Within r2SCAN+rVV10, AlInSSe2 (Cc, #9) is found to have a density of 4.27 g/cm³ and a cohesive energy of 3.85 eV/atom.
LaBi3O6 (P-1) was studied in r2SCAN+rVV10, where its density equals 8.00 g/cm³, its energy above competing phases equals 30 meV/atom and its cohesive energy equals 4.85 eV/atom.
BFe6Ga2 (Pnnm, #58) was studied in revTPSS, where its density equals 8.09 g/cm³ and its states at Fermi level equals 0.54 per eV per atom.
C15 Co2Sc (no spin) was studied in r²SCAN, where its density equals 6.94 g/cm³, its cohesive energy equals 4.62 eV/atom and its states at Fermi level equals 0.97 per eV per atom.
Cu2HoO4 (C2/c, #15) was studied in HSE, where its density equals 7.87 g/cm³.
Within r2SCAN+rVV10, CsPa2RbTe6 (Fm-3m, #225) is found to have a density of 5.83 g/cm³, an energy above competing phases of 32 meV/atom and a cohesive energy of 4.14 eV/atom.
O5SrY2Zn (P21/c, #14) was studied in r²SCAN, where its density equals 5.65 g/cm³, its energy above competing phases equals 36 meV/atom and its cohesive energy equals 6.00 eV/atom.
Within r2SCAN+rVV10, Se4SiZr (P2/m, #10) is found to have a density of 4.67 g/cm³, an energy above competing phases of 30 meV/atom and a cohesive energy of 4.61 eV/atom.
KAlBi (Immm) was studied in r²SCAN, where its density equals 4.12 g/cm³, its energy above competing phases equals 156 meV/atom, its cohesive energy equals 2.45 eV/atom and its states at Fermi level equals 0.31 per eV per atom.
Within r²SCAN, Al3C (P21/c, #14) is found to have a density of 2.79 g/cm³, an energy above competing phases of 64 meV/atom, a cohesive energy of 4.66 eV/atom and a states at Fermi level of 0.15 per eV per atom.
Within r2SCAN+U, SrAcFeTaO6 (P-1) is found to have a density of 8.07 g/cm³.
Within r²SCAN, InPt2Y (Fm-3m, #225) is found to have a density of 12.76 g/cm³, an energy above competing phases of 85 meV/atom, a cohesive energy of 5.46 eV/atom and a states at Fermi level of 0.42 per eV per atom.
Within r2SCAN+rVV10, CN3Ta (Pmn21, #31) is found to have a density of 6.63 g/cm³, an energy above competing phases of 139 meV/atom and a cohesive energy of 6.66 eV/atom.
Within r²SCAN, SiP2O7 (C2) is found to have a density of 3.45 g/cm³, an energy above competing phases of 52 meV/atom and a cohesive energy of 5.59 eV/atom. In experiments on SiP2O7 (AIII, monoclinic, P21/c), the density is 3.046 g/cm³ (single crystal, X-ray density, X-ray diffraction).
Within r2SCAN+rVV10, sederholmite (nickel selenide) is found to have a density of 7.19 g/cm³, an energy above competing phases of -17 meV/atom and a cohesive energy of 4.17 eV/atom. As measured, it has a density of 7.2 g/cm³ (hexagonal, 298 K). As measured, NiSe (phase not stated) has a cohesive energy of 728 kJ/mol (heats of formation).
Within r²SCAN, Hf3O4 (Imm2, #44) is found to have a density of 11.15 g/cm³, an energy above competing phases of 121 meV/atom, a cohesive energy of 7.50 eV/atom and a states at Fermi level of 0.05 per eV per atom.
AgAl2SbSe2 (I-4m2, #119) was studied in r2SCAN+rVV10, where its density equals 4.70 g/cm³, its energy above competing phases equals 123 meV/atom and its cohesive energy equals 3.63 eV/atom.
Within r2SCAN+U, AlCo2LaO5 (P1, #1) is found to have a density of 6.37 g/cm³ and an energy above competing phases of 52 meV/atom.
MgNSc (P4/nmm, #129) was studied in r²SCAN, where its density equals 3.15 g/cm³, its energy above competing phases equals 133 meV/atom, its cohesive energy equals 4.83 eV/atom and its states at Fermi level equals 0.15 per eV per atom.
Bi3Pd5Sc2 (Pc, #7) was studied in r2SCAN+rVV10, where its density equals 9.98 g/cm³, its energy above competing phases equals 77 meV/atom, its cohesive energy equals 4.45 eV/atom and its states at Fermi level equals 0.37 per eV per atom.
Within r²SCAN, lanthanum aluminate (LaAlO3) (P-1, #2) is found to have a density of 4.95 g/cm³ and a cohesive energy of 6.69 eV/atom. In the lab, LaAlO3 (perovskite, R-3c) shows a density of 6.532 g/cm³ (from unit-cell volume).
Within r²SCAN, NaTi(CN2)2 (Pbcn) is found to have a density of 2.65 g/cm³, an energy above competing phases of 64 meV/atom and a cohesive energy of 5.63 eV/atom.
W2MoO7 (P21/c) was studied in r2SCAN+U+rVV10, where its density equals 8.16 g/cm³ and its energy above competing phases equals 79 meV/atom.
Within r2SCAN+rVV10, MgSO3·5H2O (P1, #1) is found to have a density of 1.86 g/cm³, an energy above competing phases of 48 meV/atom and a cohesive energy of 3.86 eV/atom.
Within r2SCAN+rVV10, As4Be4Mg3Se (R-3m, #166) is found to have a density of 4.09 g/cm³, an energy above competing phases of 2 meV/atom and a cohesive energy of 3.61 eV/atom.
ZrTi5Sb2 (P-4m2) was studied in GGA-PBEsol, where its density equals 6.68 g/cm³, its energy above competing phases equals 70 meV/atom and its states at Fermi level equals 1.68 per eV per atom.
tin dioxide (SnO2) (I4/m, #87) was studied in r2SCAN+U+rVV10, where its density equals 5.58 g/cm³. As measured, SnO2 (tetragonal, hexagonal or orthorhombic) has a density of 6.95 g/cm³.
Within r²SCAN, Cl2Cs2I4Pt (C2/m, #12) is found to have a density of 4.81 g/cm³, an energy above competing phases of 20 meV/atom and a cohesive energy of 2.77 eV/atom.
HfN3NiY (P4/nmm, #129) was studied in r²SCAN, where its density equals 8.73 g/cm³, its energy above competing phases equals 310 meV/atom, its cohesive energy equals 6.00 eV/atom and its states at Fermi level equals 0.24 per eV per atom.
Na2HfSiO5 (P21/c) (no spin) was studied in r²SCAN, where its density equals 4.95 g/cm³ and its cohesive energy equals 6.03 eV/atom.
Within r²SCAN, Cr3Cu3Nb4 (P4/mmm, #123) is found to have a density of 7.72 g/cm³, an energy above competing phases of 359 meV/atom, a cohesive energy of 4.44 eV/atom and a states at Fermi level of 0.53 per eV per atom.
Within r2SCAN+rVV10, Rh2SeSi2 (P21, #4) is found to have a density of 7.22 g/cm³, an energy above competing phases of 61 meV/atom, a cohesive energy of 5.48 eV/atom and a states at Fermi level of 0.20 per eV per atom.